Calculations on a surface Ru atom (bonded to H, 6 Al and 4 Ru; level with the adsorbate-free surface's top heavy atom) beside reacted SiH2I2 (split into SiH (on Ru), H (on Ru), I (on Ru) and I (on Al and Ru)) on clean RuAl(110) (surface concentration Γ = 1.00 nm⁻²) with RPBE ΔSCF on r²SCAN+rVV10 geometries (remark: its lab check passed, but had no case like this; other products may be lower) yield a ΔBE(Ru 3d5/2) vs. the substrate peak of -0.09 eV.